Computed values

With revPBE+D3(BJ), we obtain for MgZnO2 (space group Pmm2) (P-4m2 order) (remark: doubtful: it includes the strain energy of another functional's geometry) an energy relative to the Pm order of -2.180 meV/atom.

With rigid-ion Morse (force field), we obtain for triclinic Zn₃MgO₄ (space group P1) (Cm site ordering, fraction of unlike pairs = 42%) an energy relative to the Pm order of 0.291 meV/atom.

With r2SCAN meta-GGA, we obtain for monoclinic NbZr₂CN₂ (space group Cm) (Cm site ordering, fraction of unlike pairs = 44%) an energy relative to the Pm order of -8.546 meV/atom.

Calculations on monoclinic NbW₂CN₂ (space group Cm) (Cm site ordering, fraction of unlike pairs = 44%) with PET-OMat-S (machine-learned potential) yield an energy relative to the Pm order of -4.958 meV/atom.

With DFT-LDA, we obtain for orthorhombic MoSeTe (space group Amm2) (remark: doubtful: it includes the strain energy of another functional's geometry) an energy relative to the Pm order of 7.140 meV/atom.

Calculations on triclinic AlGaInScN₄ (space group P1) (P1 site ordering, fraction of unlike pairs = 56%) with HSE06 hybrid DFT (remark: doubtful: it includes the strain energy of another functional's geometry) yield an energy relative to the Pm order of -2.439 meV/atom.

Calculations on monoclinic NbTaC (space group Cm) with PET-OMat-S (machine-learned potential) yield an energy relative to the Pm order of -0.738 meV/atom.

With DFT (PBEsol), we obtain for triclinic Al₃GaN₄ (space group P1) (Cm site ordering, fraction of unlike pairs = 42%) an energy relative to the Pm order of 0.391 meV/atom.

Calculations on monoclinic Sn₄SSe₃ (space group Cm) with HSE06 hybrid DFT (remark: doubtful: it includes the strain energy of another functional's geometry) yield an energy relative to the Pm order of -1.344 meV/atom.

With MACE-MPA-0 (machine-learned potential), we obtain for triclinic TaSbO₅ (space group P1) (P1 site ordering, fraction of unlike pairs = 33%) (remark: doubtful) an energy relative to the Pm order of -20.50 meV/atom.

Calculations on orthorhombic Cd₂SSe (space group Pmc2₁) (Pmc21 site ordering, fraction of unlike pairs = 25%) with BLYP yield an energy relative to the Pm order of 1.448 meV/atom.

With r2SCAN meta-GGA, we obtain for triclinic NbTaO₅ (space group P1) (P1 site ordering, fraction of unlike pairs = 67%) (remark: doubtful: it includes the strain energy of another functional's geometry) an energy relative to the Pm order of -3.267 meV/atom.

Calculations on Ge4SSe3 (space group P-1) with DFT (PBE) (remark: doubtful: it includes the strain energy of another functional's geometry) yield an energy relative to the Pm order of -0.783 meV/atom.

With DFT (PBEsol), we obtain for Mg4SSe3 (space group Cm) (Cm order with 46% unlike pairs) an energy relative to the Pm order of -0.228 meV/atom.

Calculations on monoclinic Bi₃SbTe₆ (space group C2/m) with r2SCAN+rVV10 (remark: doubtful: it includes the strain energy of another functional's geometry) yield an energy relative to the Pm order of -0.800 meV/atom.

Calculations on AlInGa2P3As (space group Ima2) with PET-OMat-S (machine-learned potential) yield an energy relative to the Pm order of -6.444 meV/atom.

With r2SCAN meta-GGA, we obtain for triclinic AlGa₃Sb₄ (space group P1) (Cm site ordering, fraction of unlike pairs = 42%) (remark: doubtful: it includes the strain energy of another functional's geometry) an energy relative to the Pm order of -0.081 meV/atom.

Calculations on orthorhombic AlGaNAs (space group Pmc2₁) with PET-OMat-S (machine-learned potential) yield an energy relative to the Pm order of -17.29 meV/atom.

Calculations on rhombohedral BiSb₃Te₆ (space group R-3m) with PBE+D3 (remark: doubtful: it includes the strain energy of another functional's geometry) yield an energy relative to the Pm order of 0.111 meV/atom.

With GFN1-xTB (tight binding), we obtain for monoclinic Pb₂SeTe (space group P2/m) (chemically ordered, P2/m) an energy relative to the Pm order of 1.276 meV/atom.

With optB88-vdW, we obtain for monoclinic NbTa₂CN₂ (space group Cm) (Cm site ordering, fraction of unlike pairs = 56%) (remark: doubtful: it includes the strain energy of another functional's geometry) an energy relative to the Pm order of -1.403 meV/atom.

With PET-OMat-S+D3(BJ) (machine-learned potential), we obtain for orthorhombic In₂SeS (space group Amm2) an energy relative to the Pm order of 2.939 meV/atom.

With DFT (PBE), we obtain for orthorhombic GaIn₃P₃As (space group Imm2) (Imm2 site ordering, fraction of unlike pairs = 50%) an energy relative to the Pm order of -6.164 meV/atom.

With DFT-LDA, we obtain for monoclinic MoHfO₅ (space group Cm) (Cm site ordering, fraction of unlike pairs = 71%) (remark: doubtful: it includes the strain energy of another functional's geometry) an energy relative to the Pm order of -29.48 meV/atom.

Calculations on MgCd3Te4 (space group Cc) with DFT (PBEsol) yield an energy relative to the Pm order of -0.094 meV/atom.

With DFT (PBEsol), we obtain for monoclinic GaAlAs₂ (space group Cm) an energy relative to the Pm order of -0.129 meV/atom.

Calculations on orthorhombic Zr₂CN (space group Pnma) with SCAN (remark: doubtful: it includes the strain energy of another functional's geometry) yield an energy relative to the Pm order of 5.334 meV/atom.

With DFT (PBE), we obtain for orthorhombic In₈As₅Sb₃ (space group Pmm2) (Pmm2 site ordering, fraction of unlike pairs = 54%) an energy relative to the Pm order of -1.339 meV/atom.

With r2SCAN+rVV10, we obtain for Bi2Sb2Se3STe2 (space group R3m) (remark: doubtful: it includes the strain energy of another functional's geometry) an energy relative to the Pm order of -2.042 meV/atom.

Calculations on orthorhombic AlInAsSb (space group Ima2) (chemically ordered, Ima2) with PET-OMAD-S+D3(BJ) (machine-learned potential) yield an energy relative to the Pm order of -5.579 meV/atom.

Calculations on InBPAs (space group P2221) with DFT-LDA yield an energy relative to the Pm order of -3.890 meV/atom.

Calculations on SnGe3Se4 (space group Cc) with PET-OMat-S (machine-learned potential) (remark: doubtful: it includes the strain energy of another functional's geometry) yield an energy relative to the Pm order of -2.438 meV/atom.